{"compound": "aqueous-phase scission of the silicon–germanium bond in Si(GeH3)(OH)2-GeH3 (a molecular model for SiGe) by HF", "system": "associative pathway, 3 additional explicit waters, etchant concentration 1 mol/L", "method": "ωB97M-V/C-PCM//B3LYP-D4", "remark": "this method missed its lab check; the change with temperature is unreliable; ωB97M-V's barriers for Ge and SiGe are far above those from measured etch rates", "log10 of the Eyring rate per bond in s⁻¹ (80 °C, 1 mol/L of etchant)": 2.1}
{"compound": "unsupported 8-cation-layer (011) slab cleaved from ferroelectric o-Hf0.5Zr0.5O2 (Pca21)", "system": "c-axis polarization, plane-by-plane Hf/Zr alternation, 1 extra Cl⁻ on the + surface and as many extra H⁺ on the − surface per 37 Å² cell", "method": "PBEsol on r²SCAN+rVV10 geometries", "remark": "not checked against measurements; sensitive to the arrangement of H", "vacuum level at the polarization's positive face minus that at its negative face [eV]": 2.49}
{"compound": "a-SiO2 with a surface OH coverage of 4.1 per nm²", "system": "reaction O-H* + MoO2Br2 → O-MoO2Br* + HBr at a full inhibitor layer of bis(dimethylamino)dimethylsilane (bound by SiMe2(NMe2)2 + H* → SiC4H12N* + C2H7N; 2.1 per nm²), in-plane cell area 1.45 nm², pressure of the gas 10 Pa", "method": "transition-state theory on HSE06-D3(BJ)//r²SCAN+rVV10", "remark": "not checked against measurements; an unconfirmed saddle; one patch of a glass that a learned potential made; the slab has a lower form; with estimated vibrations", "log10 of the net rate per site in s⁻¹, ignoring competing reactions (250 °C)": -1.0, "log10 of the net rate per site in s⁻¹, ignoring competing reactions (400 °C)": -1.1, "log10 of the net rate per site in s⁻¹, ignoring competing reactions (550 °C)": -1.0}
{"compound": "NiCl2(10-14) facet", "system": "reaction Ni* + 2 Cl* + pyridine(g) → Ni vacancy + NiCl2(py)(g) (py = pyridine) at a top Ni atom (originally bonded to 5 Cl), 1.44 nm² slab cell", "method": "r²SCAN+rVV10", "remark": "not checked against measurements", "overall reaction energy per atom removed [eV]": 1.95}
{"compound": "amorphous In-Ga-Zn oxide (In:Ga:Zn = 2:1:1)", "system": "In atom (bonded to 5 O; to 6 O without the defect; 2.07 Å from the defect) at an O vacancy (charge 0; the missing O was bonded to 1 In, 1 Ga and 1 Zn; nearest metals Zn at 1.5 Å, Ga at 1.7 Å, In at 2.1 Å, Ga at 2.9 Å and Zn at 3.5 Å)", "method": "HSE06 on r²SCAN geometries", "remark": "such values missed their lab check, which had only other elements; a learned potential made the glass; the sign means little, as η is near 1", "quadrupole coupling C_Q of ¹¹⁵In [MHz]": -207}
{"compound": "amorphous Si3N4 with 4.3 NH2 and 4.3 NH per nm²", "system": "reaction N-H* + Ru(tmm)(CO)3 → N-Ru(CO)3(tmm·H)* (Ru(tmm)(CO)3 = tricarbonyl(trimethylenemethane)ruthenium) at a full inhibitor layer of butyltrihydroxysilane (bound by Si(nBu)(OH)3 + NH2* → SiC4H11O3* + NH3; 3.4 per nm²), 1.16 nm² cell", "method": "rev-vdW-DF2//r²SCAN+rVV10", "remark": "not checked against measurements; from a constrained structure, not a true saddle; its edge-sharing tetrahedra may be unusually reactive; one patch of a glass that a learned potential made; the slab has a lower form", "transition-state energy (relative to the separated reactants) [eV]": 4.11, "activation barrier (from the adsorbed state) [eV]": 4.58, "shift of the transition-state energy by the inhibitor (inhibited less uninhibited surface, each at its best site) [eV]": 3.73}
{"compound": "single Zr atom on free-standing graphene with a divacancy, 4 rim atoms replaced by N and O in turn", "system": "as adsorbed", "method": "r²SCAN+rVV10", "remark": "this method missed its lab check", "distance from the sheet's mid-plane [Å]": 0.37}
{"compound": "hexagonal gallium nitride", "system": "substitutional Zr impurity at the Ga site, defect charge of +1", "method": "PBEsol", "remark": "from a small supercell, whose images affect the defect strongly", "distance from Zr to N (the 3 nearest N) [Å]": 2.04, "stretching force constant between Zr and N (the 3 nearest N) [eV/Å²]": 13.8, "distance from Zr to N (the 4th nearest N) [Å]": 2.06, "stretching force constant between Zr and N (the 4th nearest N) [eV/Å²]": 12.4}
{"compound": "the gas-phase dissociation MoF5(NHtBu)⁺ → MoF5⁺ + NHtBu", "method": "ωB97M-V//ωB97X-D3(BJ)", "remark": "not checked against measurements; the ion is at best metastable", "dissociation energy at 0 K [eV]": 2.75}
{"compound": "gold", "space_group": "Fm-3m, #225", "system": "palladium on a gold site at a coherent twin boundary (CTB) on (111)", "method": "r²SCAN (VASP)", "remark": "not checked against measurements", "segregation energy (on the site nearest the fault plane, negative if bound) [eV]": 0.037, "segregation energy (on the lowest site near the fault, negative if bound) [eV]": 0.020}
{"compound": "InGaZnO4 (amorphous)", "system": "H atom (neighbours Zn at 1.66 Å (which has 3 O), Zn at 1.69 Å (3 O); nearest O at 2.62 and 2.89 Å) at interstitial H (charge -1; as H on metal; nearest metals Zn at 1.7 Å, Zn at 1.7 Å, Ga at 2.8 Å, Zn at 3.4 Å and Ga at 3.5 Å)", "method": "LAK on r²SCAN geometries", "remark": "such values missed their lab check, which had only other elements; a learned potential made the glass; usually not the lowest form at this charge; includes a lasting rearrangement of the glass", "quadrupole coupling C_Q of ²H [MHz]": 0.064, "field-gradient asymmetry η": 0.45}
{"compound": "gaseous SiOCl(OH)", "system": "name: chloro(hydroxo)oxosilicon", "method": "CCSD(T)//ωB97X-D3(BJ)", "remark": "not checked against measurements", "vertical ionization energy [eV]": 11.26, "adiabatic ionization energy [eV]": 10.63, "vertical electron affinity [eV]": 0.22, "adiabatic electron affinity [eV]": 1.20, "anion vertical detachment energy [eV]": 2.55}
{"compound": "V_O in the a-Al2O3/Mo(110) stack (two Mo(110) electrodes, O excess of 6.2 nm⁻²)", "system": "N = 8.9×10¹³ cm⁻², a-Al2O3 site coordinated to 3 Al, 8.2 Å from the electrode's outermost plane at interface 1", "method": "HSE06", "remark": "one site in one model; only metastable here", "charge state at the electrode's Fermi level [e]": 0.00, "number of Bader electrons that the electrode gains from the defect": -0.01, "shortest distance across the vacancy, Al-Al [Å]": 2.86}
{"compound": "cyclo[C(CC)CCCHCHCH] surface species on molybdenum (321)", "method": "rev-vdW-DF2", "shortest bond from adsorbate C to surface Mo [Å]": 2.13, "longest C-C bond length within the adsorbate [Å]": 1.47}
{"compound": "In-Ga-Zn oxide (amorphous, 4:1:1 metal atomic ratio)", "system": "O atom (bonded to 3 In and 1 Ga at 1.87 to 2.28 Å), defect-free, melt-quenched sample 2", "method": "r2SCAN", "remark": "such values missed their lab check; a learned potential made the glass", "quadrupole coupling C_Q of ¹⁷O [MHz]": 3.45, "field-gradient asymmetry η": 0.75}
{"compound": "corundum (alumina)", "system": "Au interstitial defect, net spin moment: 1 μB for charge 0, 0 μB for charge -1", "method": "DD-r²SCAN", "remark": "one charge is never the lowest (negative U)", "mass-weighted displacement ΔQ between the charge states (0/-1) [amu^½ Å]": 5.85, "largest displacement of an atom between the charge states (0/-1) [Å]": 0.65}